DFT results

With r²SCAN, we obtain for trigonal Hg2RbSb2Tl (P-3m1) a bulk modulus of 26 GPa.

With r²SCAN, we obtain for Na3Zn (Fm-3m) a bulk modulus of 13 GPa.

With SevenNet-l3i5+D3(BJ) (machine-learned potential), we obtain for LiO2Br (P42/ncm) a bulk modulus of 39 GPa.

With HSE, we obtain for rhombohedral GeO8Rb2Se2 (R-3m) a bulk modulus of 42 GPa.